DFT (r2SCAN) predicts that In substituting for Sn in MgSnSb2 (R3m) (1 in 7) (remark: doubtful) has a density of states within about 0.4 eV of the Fermi energy of 0.199 states/eV per atom.
Experiment gives SnO2 (rutile, P42/mnm) an electron affinity of 4.5 eV (approximate, from conduction band minimum versus vacuum). HSE06@PBE gives the (100) surface plane of rutile SnO2 (7.2 Å thick layer) a conduction band minimum below the vacuum level of 6.21 eV.
DFT (PBEsol) predicts that the (001) surface plane of Co (Fm-3m, no. 225) (8.7 Å thick layer) has a density of states within about 0.2 eV of the Fermi energy of 1.155 states/eV per atom, a spin polarisation near the Fermi level of -75.78 % and a maximum site-projected spin moment of 1.897 μ_B.
BLYP predicts that a neutral F vacancy in CaCrF4 (I4/mcm) (24-atom cell) has a net spin magnetization integrated over the cell of 17 μ_B and a maximum site-projected spin moment of 3.254 μ_B.